First-principles data

Task: estimate the r2SCAN+rVV10 result for AlH₂O₄Tl (#7).
Answer: volume 9.9 Å³/atom

Task: estimate the DFT-r2SCAN result for Lu₂MgN₄Zr (#139).
Answer: formation energy -1.82 eV/atom

Task: estimate the DFT-r2SCAN result for the (21-30) surface of La5Ge3C (P63/mcm).
Answer: surface energy 0.90 J/m2

Task: estimate the r2SCAN+rVV10 result for CaHfN₁₅OY₁₄ (#123).
Answer: density 6.13 g/cm³, energy above competing phases 19 meV/atom, cohesive energy 6.62 eV/atom and states at Fermi level 0.07 per eV per atom

Q: What does r2SCAN+rVV10 give for Ge₂Te₄Zr (#65)?
A: The formation energy is -0.44 eV/atom.

Task: estimate the r2SCAN+rVV10 result for Ac₂BaGeSe₂ (#59).
Answer: formation energy -1.87 eV/atom

Task: estimate the r2SCAN+rVV10 result for Cl₂Cu₂Pt₂Sb₄Sr₅ (#166).
Answer: volume 26.6 Å³/atom

Q: What does DFT-PBEsol give for the (102) facet of Cu₂₄Li₅PtZr₆ (#115)?
A: The surface energy is 1.78 J/m2.

Q: What does DFT-r2SCAN give for GeOZr₃ (#63)?
A: The bulk modulus is 159 GPa.

Q: What does DFT-r2SCAN give for Al₃Co₅ (#139)?
A: The bulk modulus is 192 GPa.

Task: estimate the DFT-r2SCAN result for GePt₆Re (#225).
Answer: net magnetic moment 0.00 μB/atom

Task: estimate the r2SCAN+rVV10 result for the (301) facet of Be₄Se₅Zn (#4).
Answer: surface energy 0.61 J/m2

Q: What does DFT-HSE06 give for Ag₄Mg₅Na₆O₂₀Si₅ (#7)?
A: The computed band gap is 3.63 eV.

Q: What does r2SCAN+rVV10 give for Cu₂MgS₆Sr₂Ti (#14)?
A: The volume is 19.1 Å³/atom.

Task: estimate the r2SCAN0 result for BrF₁₅Pd₈ (#146).
Answer: density 6.42 g/cm³ and energy above competing phases 57 meV/atom

Task: estimate the r2SCAN+rVV10 result for RbPrSe4 (P4/nbm).
Answer: formation energy -1.38 eV/atom

Task: estimate the DFT-PBEsol result for AsC₃Nb₂Zr₂ (#194) (rich: C).
Answer: surface energy of the lowest termination of the easiest face at the C-rich limit 1.27 J/m² and work function of the lowest termination of the easiest face at the C-rich limit 5.41 eV

Q: What does DFT-r2SCAN give for a dilute O impurity in N₂TiW (#194)?
A: The heat of solution of O on N's site is -1.68 eV, the heat of solution of O on N's site at saturation is 1.85 eV and the change of volume by one atom of O on N's site is 0.5 Å³.

Task: estimate the DFT-r2SCAN result for GdNaO₄Ti (#113).
Answer: computed least direct gap 3.04 eV

Task: estimate the DFT-r2SCAN result for Gd₂O₆W (#19).
Answer: density 8.15 g/cm³, energy above competing phases 8 meV/atom and cohesive energy 6.91 eV/atom

Task: estimate the r2SCAN+rVV10 result for Mg₁₂MoTe₁₆Zn₃ (#121).
Answer: volume 32.3 Å³/atom

Task: estimate the the study of adsorption in HSE06 (starting from r2SCAN's structures) result for the (110) facet of beta-brass (CuZn).
Answer: adsorption energy of H by HSE06 -0.16 eV, adsorption energy of CO by HSE06 -0.40 eV and adsorption energy of H less that of CO by HSE06 0.24 eV

Task: estimate the TASK result for CuBe3AlO5 (R3m).
Answer: computed band gap 3.17 eV

Task: estimate the r2SCAN+rVV10 result for the (111) surface of Tl2C2O4 (Pbam).
Answer: surface energy 0.27 J/m2

Task: estimate the DFT-r2SCAN result for the (105) facet of BiSc₂Sn₃ (#141).
Answer: work function 4.15 eV

Q: What does r2SCAN+rVV10 give for AsBO₃ (#147)?
A: The volume is 13.9 Å³/atom.

Task: estimate the DFT-r2SCAN result for AgLiNa₂O₂ (#72).
Answer: shear modulus 26 GPa and Young's modulus 68 GPa

Task: estimate the DFT-r2SCAN result for the (210) facet of CuHgPS₄ (#33).
Answer: surface energy 0.23 J/m2

Q: What does DFT-r2SCAN give for the (121) facet of Ga₂GePt₃Si₃ (#54)?
A: The surface energy is 0.97 J/m2.

Q: What does DFT-r2SCAN give for the (013) surface of VNiPt (Imm2) (no spin)?
A: The surface energy is 2.51 J/m2.

Q: What does DFT-r2SCAN give for a neutral O vacancy in As₂BaMg₂O₈ (#148) (O-rich)?
A: The formation energy is 2.40 eV.

Q: What does r2SCAN+rVV10 give for I₄O₁₂Ti (#2)?
A: The electrons' distance to the next band at their edge is 0.33 eV, the holes' least distance to the next band, among the states near their edge is 0.02 eV, the hole mass in the lightest direction is 2.10 mₑ, the hole mass in the heaviest direction is 4.42 mₑ, the distance from the holes' edge to the other spin's is 0.00 eV and the holes' distance to the next band at their edge is 0.30 eV.